Simulation summary

Task: estimate the HSE06 with r²SCAN's spin-orbit shift result for a vertical W0.5Mo0.5Te2/PtSeS heterostructure of monolayers.
Answer: theoretical band gap E_g of PtSeS 2.111 eV and theoretical band gap E_g of W0.5Mo0.5Te2 1.286 eV

Q: What does r²SCAN+rVV10 give for cubic ZnSe2(110) with a hexagonal ZrB2(10-11) overlayer?
A: The shortest distance across the interface is 2.01 Å and the interface dipole (ID) is -0.84 eV.